| Crystal | Symmetry | Functional | Remark | ΔH_f [eV atom⁻¹] |
|---|---|---|---|---|
| tetragonal CaZnAl intermetallic | P4/nmm, #129 | SCAN+rVV10 | - | -0.29 |
| orthorhombic Al2 As1 In3 P4 | Imm2, #44 | r2SCAN+rVV10 | doubtful: it includes the strain energy of another functional's geometry | -0.47 |